DFT results

Within r²SCAN+rVV10, the band of the bend of OH bonded to Si (mixed with the Si-O stretch of OH bonded to Si; motion of the slab's own bonds; 5 modes per cell) at the reacting site after the step O-HfCl3* + Me2NNH2 → O-HfCl2(NHNMe2)* + HCl (earlier: HfCl4 binds at O-H and loses Cl as HCl) on α-cristobalite SiO2(101) with a single-silanol density of 4.9 nm⁻² (A_cell = 1.6 nm²) (remark: not checked against measurements; the product may have lower forms) is found to have an infrared intensity I_⊥ (per cell, field perpendicular to the surface plane) of 340 km/mol.